Simulation summary

| compound | symmetry | case | theory | remark | result |
|---|---|---|---|---|---|
| an As dangling bond (backed by one Al, one Ga and one In) near the interface of Al2O3 on As-terminated In0.5Ga0.5As(001) | - | 0.8 Å into the In0.5Ga0.5As from interface 2, the lower As-terminated (001) face of In0.5Ga0.5As against Al2O3 | HSE06 hybrid DFT | one site in one model; the defect moves or rebonds away from this site; this method failed its lab check on Si and SiC; includes rebonding | configuration coordinate displacement ΔQ for the +1/-1 transition 16.8 amu^½ Å |
| amorphous SiO2 with 4.1 OH per nm², carrying the product of O-H* + Ru(EtCp)(dmpd) → O-Ru(EtCp)* + Hdmpd | - | reaction Ru(EtCp)* + H2 → RuH(EtCp)* + H* (with that H on an atom that held the fragment), 1.45 nm² cell | ωB97M-V//r2SCAN+rVV10 | not checked against measurements; one patch of a glass that a learned potential made; the precursor's own reaction is doubtful; the reference surface isn't in its lowest form; the reference surface relaxed to a lower form; the slab has a lower form | transition-state energy relative to the adsorbed state 0.97 eV; TS energy relative to separated reactants 0.55 eV |
| 4H-silicon carbide | - | C-site Ga, on the 2b site with 4 Si neighbours at a mean 1.88 Å | r2SCAN meta-GGA | may be far off, from a poor partition | gallium Bader net charge at a total defect charge of +3 -0.30 e; gallium Bader net charge at a total defect charge of 0 -0.71 e; gallium Bader net charge at a total defect charge of -1 -0.75 e |
| extra Cd atom in fluorosilicate glass (SiOF) with 7% F | - | charge 0, mean over cells' lowest sites | r2SCAN meta-GGA | the glass is a bond-switching model | Q_B(Cd) 0.13 e; total magnetic moment 0 μB |
| 2-atom Cu cluster on TiN(111), with a full layer of O in the places of the next N, and H on one O in three | - | unreacted with the surface | r2SCAN+rVV10 | this method missed its lab check; an idealized termination | energy of the heaped or upright form less the flat-lying form -0.09 eV |
| the gas-phase dissociative electron attachment e⁻ + SnMeBr2 → SnBr2⁻ + CH3 | - | - | CCSD(T)//ωB97X-D3(BJ) | not checked against measurements | minimum energy thermochemically required for the reaction at 0 K -0.75 eV |
| cerium-doped HfO₂ in the polar Pca2_1 phase, Ce on 12.5% of cation sites | - | (111) film at 0% biaxial strain, one quasi-random Hf28Ce4O64 cell | r2SCAN+rVV10 | - | density ρ 9.994 g/cm³; effective infrared-active mode frequency 293 cm⁻¹ |
| Si₃N₄ with an overlayer of SiO₂ | - | O atom (bonded to 2 Si at 1.59 to 1.63 Å with an angle of 132°; 4.3 Å from the defect's centre; 0.9 Å into the amorphous SiO2 from the interface) at an O vacancy (charge -1; spin moment 1 μB; 2.7 Å into the amorphous SiO2 from the interface) in a stack | PBEsol ΔSCF on HSE06 geometries | atoms' shifts narrowly missed their lab check; one small model of the interface | initial-state term of the O 1s XPS chemical shift, measured from the mean peak position within the amorphous SiO₂ layer of the model without the defect -0.80 eV; core-hole screening part of the oxygen 1s XPS peak shift from the mean position inside the defect-free amorphous SiO₂ layer -0.34 eV |
| O interstitial in an amorphous In-Ga mixed oxide (In:Ga = 3:1 by moles of metal) | - | at a site where it rests at charge 0 as a peroxide ion, with O bonded to In at 2.23 Å, In at 2.24 Å, and O bonded to In at 2.07 Å, In at 2.17 Å | r2SCAN meta-GGA | a learned potential made the glass; not checked against measurements, and a related check on crystals missed; a single hole may be bound too weakly; one site in one model | effective correlation energy U_eff -0.74 eV |
| β-Ga₂O₃:W (C2/m, [W] = 6.3×10²⁰ cm⁻³, on 1.67% of Ga sites) | - | periodic array of neutral dopants, site beside 6 O, at the undoped r2SCAN lattice, site symmetry m, no spin-orbit coupling | LAK on r2SCAN geometries | the same calculation in HSE06 missed its lab check; dopant states pin the Fermi level, so the carrier count is an estimate | ΔE_BM (pristine host, rigid-band model, equal electron density) 0.236 eV; optical mass for the same number of electrons added to the frozen bands of the undoped host 0.301 m₀; unscreened plasma energy of the undoped host in the rigid-band approximation at the same electron concentration 0.590 eV |
| Ru(PF₃)₃ adsorbed on the Al-terminated RuAl(100) surface | - | - | RPBE//rev-vdW-DF2 | the same calculation in rev-vdW-DF2 missed its lab check; some starts fell apart, so it may be short-lived | formation energy taking Ru(s), HF(g), PH₃(g) and H₂(g) as the reference states -6.12 eV |
| Co(0001) surface reaction iPr-MeAMD(ad) + NH₃(ad) → H(iPr-MeAMD)(ad) + NH₂(ad) | - | HiPr-amd: N,N'-diisopropylacetamidine, iPr-amd: N,N'-diisopropylacetamidinate | RPBE//rev-vdW-DF2 | not checked against measurements | Δ_rE for separately adsorbed species 0.68 eV |
| a 4-atom Rh cluster on monolayer MoTe2 | - | lowest form found, unreacted with the surface | r2SCAN+rVV10 | this method missed its lab check; rests on an intact structure that is metastable against reacting with the surface | reaction energy for cluster(N) → cluster(N−1) + isolated adatom, all adsorbed 1.39 eV |
| initially clean β-Si₃N₄(101̄0) surface with 2 N replaced by 3 O at each of 6.0 sites per nm² | - | reaction 2 N(surface) + 3/2 O2(g) → 3 O(surface) + N2(g), 1.32 nm² cell | rev-vdW-DF2//r2SCAN+rVV10 | not checked against measurements; the slab may be too thin | average reaction energy from zero to this coverage -10.65 eV |
| amorphous InGaZnO_x (In/Ga/Zn molar ratio 4/2/3) | - | O atom (neighbours Ga at 1.93 Å (which has 5 O), Zn at 2.01 Å (4 O), In at 2.17 Å (6 O), In at 2.28 Å (5 O); 2.52 Å from the defect) at an O vacancy holding two H (charge 0; as two H on metals; the missing O was bonded to 3 In and 1 Zn; nearest metals Zn at 2.1 Å, In at 2.2 Å, In at 2.3 Å, In at 2.5 Å and Zn at 3.1 Å) | r2SCAN ΔSCF | not checked against measurements; a learned potential made the glass | O 1s core-level binding energy shift relative to the O average in the defect-free film -0.22 eV |
| amorphous InGaZnO_x (In/Ga/Zn molar ratio 2/1/2) | - | In atom (neighbours O at 2.11, 2.13, 2.13, 2.28, 2.32 and 2.38 Å; nearest metal Ga at 3.06 Å; 5.18 Å from the defect) at an O vacancy (charge +1; the missing O was bonded to 1 In, 1 Ga and 1 Zn; nearest metals Ga at 1.8 Å, Zn at 1.9 Å, In at 2.4 Å, Zn at 3.3 Å and Zn at 3.4 Å) | HSE06 on r2SCAN geometries | not checked against measurements; a learned potential made the glass; this method's Ga and In couplings were 30 to 70% too small in two measured radicals; the isotropic part lacks core polarization; this form is never the stable one in HSE06 | a_iso(¹¹⁵In) 29.8 MHz; ¹¹⁵In hyperfine interaction along the principal axis of weakest coupling 28.9 MHz; second-strongest principal hyperfine coupling to the indium-115 nucleus 29.0 MHz; principal value of A(¹¹⁵In) with the largest magnitude 31.5 MHz |
| TaPd₂ | Immm | - | PBEsol + Boltzmann transport | the same calculation in r2SCAN missed its lab check | electron mean free path λ along a at 295 K, from the ρλ product and the phonon-limited resistivity 6.05 nm; electron mean free path in the b direction at 295 K, as the ρλ product over the electron-phonon resistivity 7.53 nm; EMFP at 295 K, ∥ c (ρλ product / phonon-limited resistivity) 7.14 nm; current-weighted electron MFP along a at 295 K 8.39 nm; electron mean free path along [010], weighted by contribution to the current, at 295 K 8.36 nm; c-axis electron mean free path at 295 K (current-weighted average) 8.86 nm |
| SiN* dissociation to N* and Si* on NiSi(111) with mixed Ni/Si termination | - | - | harmonic transition-state theory on r2SCAN+rVV10//rev-vdW-DF2 | the same calculation in rev-vdW-DF2 missed its lab check on barriers; a lower minimum than the products' lies just after the saddle | log10 of the reverse rate coefficient in s⁻¹ per surface site at 300 °C, for unit coverages of the reacting species 2.2 |
| elementary step CH₂C(CH)O* + * → CHCO* + CH₂* on Cu(111) | - | - | optB88-vdW//rev-vdW-DF2 | not checked against measurements | Δ_rE for separately adsorbed species 0.51 eV |
| monoclinic zirconia | - | Zr-site Pt | DD-RSH-CAM | spin-orbit coupling matters here, and is left out; less sure for a partly filled d or f shell; a charge may not be stable; the carriers may be the host's own | (+2/+1) charge transition level above the VBM 0.01 eV; (+2/+1) charge transition level below the CBM 6.28 eV |
| aqueous-phase GeH₂(SiH₃)-OH | - | before any attack on the bond shown by the dash | ωB97M-V/SMD//B3LYP-D4 | - | Wiberg bond order (WBO) of the germanium–oxygen bond to the leaving group 0.74; IAO partial charge of the central Ge 0.67 e; partial charge on the leaving oxygen from intrinsic atomic orbital analysis -0.90 e; HOMO energy -10.157 eV; orbital energy of the possibly diffuse LUMO 1.017 eV |
| N on O's site in amorphous In-Ga-Zn oxide (In:Ga:Zn = 1:2:1) | - | Fermi level at the conduction band minimum, against ½N2 and ½O2 | DD-PBE0 | a learned potential made the glass; not checked against measurements, and a related check on crystals missed; a single hole may be bound too weakly | std. dev. of formation energy over sites, q = 0 0.20 eV |
| hydroxylated HfO₂ (monoclinic) (001), 7.6 bridging OH/nm^2 | - | reaction O-H* + ZnEt2 → O-ZnEt* + C2H6 (first ligand exchange), 1.06 nm² cell | RPBE//r2SCAN+rVV10 | not checked against measurements | binding energy before reaction (negative if bound) 0.54 eV; reaction energy with both reactants and products at infinite separation -1.23 eV; reaction energy from separated reactants to adsorbed products, before desorption -1.00 eV; desorption energy of the gaseous product -0.24 eV |
| V_O near the a-ZrO₂/a-Al₂O₃ interface | - | 1.7 Å into the amorphous ZrO2 from interface 2, at a site bonded to 1 Al + 2 Zr, Fermi level at the VBM of amorphous ZrO2, against O2 molecules | HSE06 hybrid DFT | one site in one model; a nearby site is lower; a lower state of another sort isn't counted; includes a wider rearrangement of the stack; not converged with the cell's size; a lower structure may be missing; not checked against measurements | defect formation energy E_f for q = +2 -2.30 eV |